Computed values

In5As4Sb (R3m), -1.5% uniaxial strain along [11-20] by DFT-PBEsol → energy relative to the unstrained cell 1.155 meV/atom, uniaxial stress, positive in tension -0.902 GPa
rhombohedral bismuth(III) telluride (R-3m), [11-20] axis strained uniaxially by -3% by r²SCAN+D3(BJ) → energy relative to the unstrained cell 5.292 meV/atom, uniaxial stress, positive in tension -1.637 GPa
2H-tungsten(IV) selenide (P63/mmc), [11-20]–[0001] shear strain: +4.5% by GFN1-xTB (tight binding) → energy relative to the unstrained cell 1.883 meV/atom, shear stress 0.657 GPa
CdZn4Se2Te3 (R3m), -1% uniaxial strain along [1-100] by DFT-PBEsol → energy relative to the unstrained cell 0.505 meV/atom, uniaxial stress, positive in tension -0.601 GPa